Calculated properties

RPBE gives O vacancy in the vicinity of the a-Al2O3/a-HfO2 interface (0.1 Å into the amorphous Al2O3 from interface 1, total charge 0, reaction: the O vacancy + H2 → 2 H on its cations) (remark: one path at one site in one model; more than one step, with one saddle converged; a lower spin state wasn't relaxed; not checked against measurements) an ETS − E(site⁰) − E(H2, gas) of 1.07 eV.
HSE gives host Hf-O bond close to the interface of an amorphous HfO2 film on amorphous InGaZn4O7 (0.9 Å into the amorphous HfO2 from interface 1, total charge 0, reaction: Hf-O + H2 → Hf-H + H-O) (remark: one path at one site in one model; not checked against measurements) an ETS − E(site⁰) − E(H2, gas) of 1.36 eV and an energy of the reaction-path end point relative to the neutral site and H2 at infinite separation of 0.42 eV.
r2SCAN+rVV10 predicts that host In-O bond close to the interface of an amorphous HfO2 film on amorphous In2O3 (0.5 Å into the amorphous In2O3 from interface 1, total charge 0, reaction: among the atoms of In-O + H2, a step that breaks In-O, In-O, In-O, In-O, In-O, In-O and H-H and forms In-O, In-O, In-O, In-H, In-H, In-O, In-O, In-O and O-H) (remark: one path at one site in one model; a more direct path may be much lower; not checked against measurements) has an ETS − E(site⁰) − E(H2, gas) of 1.82 eV.
r2SCAN+rVV10 gives an O vacancy near the interface of amorphous SiO2 on amorphous InGaZnO4 (3.1 Å into the amorphous InGaZnO4 from interface 2, total charge 0, reaction: the O vacancy + H2 → 2 H on its cations) (remark: one path at one site in one model; an end point may not be fully relaxed; more than one step, with one saddle converged; not checked against measurements) an ETS − E(site⁰) − E(H2, gas) of 1.20 eV.
HSE predicts that an O vacancy near the interface of nitrided SiO2 on Si(001) (0.2 Å into the amorphous SiO2 from interface 1, total charge 0, reaction: Si-Si + H2 → Si-H + H-Si) (remark: one path at one site in one model; an end point may not be fully relaxed; more than one step, with one saddle converged; not checked against measurements) has an ETS − E(site⁰) − E(H2, gas) of 2.18 eV.
RPBE gives a regular B-N bond near the interface of h-BN on monolayer MoS2 (1.8 Å into the h-BN from interface 1, total charge 0, reaction: among the atoms of B-N + H2, a step that breaks H-H and forms B-H and N-H) (remark: one path at one site in one model; a more direct path may be much lower; an end point may not be fully relaxed; may include a change elsewhere in the stack; not checked against measurements) an ETS − E(site⁰) − E(H2, gas) of 3.06 eV.
r2SCAN+rVV10 predicts that V_O near the orthorhombic Hf0.5Zr0.5O2(100)/amorphous SiO2 interface (0.3 Å into the orthorhombic Hf0.5Zr0.5O2 from interface 1, total charge 0, reaction: the O vacancy + H2 → 2 H on its cations) (remark: one path at one site in one model; the bonds that change differ from those named; not checked against measurements) has an ETS − E(site⁰) − E(H2, gas) of 1.26 eV and an energy of the reaction-path end point relative to the neutral site and H2 at infinite separation of -0.44 eV.
r2SCAN+rVV10 gives O vacancy in the vicinity of the a-InGaZnO4/a-HfO2 interface (1.5 Å into the amorphous HfO2 from interface 2, total charge 0, reaction: the O vacancy + H2 → 2 H on its cations) (remark: one path at one site in one model; not checked against measurements) an ETS − E(site⁰) − E(H2, gas) of 1.05 eV and an energy of the reaction-path end point relative to the neutral site and H2 at infinite separation of 0.03 eV.
HSE gives oxygen vacancy (V_O) in the vicinity of the Si4O5N2/Si(001) interface (4.7 Å into the amorphous Si4O5N2 from interface 1, total charge 0, reaction: among the atoms of Si-Si + H2, a step that breaks H-H and forms Si-H and Si-H) (remark: one path at one site in one model; a more direct path may be much lower; may include a change elsewhere in the stack; not checked against measurements) an ETS − E(site⁰) − E(H2, gas) of 1.31 eV.
RPBE gives an O vacancy near the interface of amorphous Al2O3 on bixbyite In2O3(001) (4.7 Å into the bixbyite In2O3 from interface 1, total charge 0, reaction: the O vacancy + H2 → 2 H on its cations) (remark: one path at one site in one model; an end point may not be fully relaxed; not checked against measurements) an ETS − E(site⁰) − E(H2, gas) of 2.31 eV and an energy of the reaction-path end point relative to the neutral site and H2 at infinite separation of 1.16 eV.
r2SCAN+rVV10 predicts that an O vacancy near the interface of amorphous HfO2 on amorphous InGa3Zn2O8 (1.0 Å into the amorphous HfO2 from interface 1, total charge 0, reaction: the O vacancy + H2 → 2 H on its cations) (remark: one path at one site in one model; the H2 is bound to the site; not checked against measurements) has an ETS − E(site⁰) − E(H2, gas) of -0.06 eV and an energy of the reaction-path end point relative to the neutral site and H2 at infinite separation of -1.61 eV.
r2SCAN+rVV10 predicts that host Al-O bond close to the interface of an amorphous Al2O3 film on amorphous InGa3Zn2O8 (0.1 Å into the amorphous InGa3Zn2O8 from interface 1, total charge 0, reaction: among the atoms of Al-O + H2, a step that breaks In-O and H-H and forms In-H, Zn-O and O-H) (remark: one path at one site in one model; a more direct path may be much lower; not checked against measurements) has an ETS − E(site⁰) − E(H2, gas) of 2.10 eV.
HISS gives oxygen vacancy (V_O) in the vicinity of the HfO2/Si(001) interface (0.3 Å into the amorphous HfO2 from interface 1, the upper (001) face of Si against HfO2, total charge 0, reaction: among the atoms of the O vacancy + H2, a step that breaks Si-H, Si-H and O-Hf and forms Si-H and Si-H) (remark: one path at one site in one model; a more direct path may be much lower; not checked against measurements) an ETS − E(site⁰) − E(H2, gas) of 1.49 eV.
HSE predicts that an O vacancy near the interface of amorphous HfO2 on amorphous SiO2 (0.3 Å into the amorphous HfO2 from interface 1, total charge 0, reaction: the O vacancy + H2 → 2 H on its cations) (remark: one path at one site in one model; the H2 is bound to the site; not checked against measurements) has an ETS − E(site⁰) − E(H2, gas) of 0.87 eV and an energy of the reaction-path end point relative to the neutral site and H2 at infinite separation of -0.53 eV.
r2SCAN+rVV10 gives a regular silicon-silicon bond near the interface of SiO2 on Si0.5Ge0.5(001) biaxially strained to match silicon (1.6 Å into the Si0.5Ge0.5 from interface 1, total charge 0, reaction: Si-Si + H2 → Si-H + H-Si) (remark: one path at one site in one model; not checked against measurements) an ETS − E(site⁰) − E(H2, gas) of 2.24 eV and an energy of the reaction-path end point relative to the neutral site and H2 at infinite separation of 0.70 eV.
HSE gives host Al-O bond close to the interface of an amorphous Al2O3 film on amorphous InGaZnO4 (0.3 Å into the amorphous InGaZnO4 from interface 1, total charge 0, reaction: among the atoms of Al-O + H2, a step that breaks In-O, Zn-O, Zn-O and H-H and forms Zn-O, Zn-H, Zn-O and O-H) (remark: one path at one site in one model; a more direct path may be much lower; not checked against measurements) an ETS − E(site⁰) − E(H2, gas) of 2.26 eV.